GGA-PBEsol run on cubic ScZrNi2 [Fm-3m], (110)-oriented surface, 6.7 Å film finished: surface energy γ = 1.57 J m-2
LDA run on monoclinic IrSnSe4 [C2/m], 2D sheet, 2 layers finished: calculated Eg = 0.00 eV